Simulation summary

Compound; Symmetry; Functional; Remark; Enthalpy of mixing ΔH_mix from the Immm end members SrSn2Te3 and SrSn2S3 [meV/atom]
SrSn2TeS2; C2, monoclinic; RPA@r2SCAN; doubtful: the cell and its end members may not have kept one structure; 40.26